Calculated properties

Formula & Space group & Case & Theory & Remark & Result & measured \\
\hline
Ba1 Cu1 Se1 Te2 Y1 & Cmc2$_{1}$, orthorhombic & - & PET-OMat-S (machine-learned potential) & - & volume 30.3 Å³ per atom & - \\
p-chloranil (C$_{6}$Cl$_{4}$O$_{2}$) & - & +0.75% biaxial strain in the (001) plane & GW (G₀W₀@r2SCAN) & - & calculated band gap 4.25 eV & - \\
Fe1 Mn3 Ti4 & I4/mmm, tetragonal & I4/mmm order with 42% unlike pairs & mBEEF & doubtful: it includes the strain energy of another functional's geometry & formation energy -0.16 eV per atom & - \\
face-centered cubic xenon & - & - & rSCAN & - & calculated smallest direct gap 6.827 eV & band gap 9.27 eV (solid) \\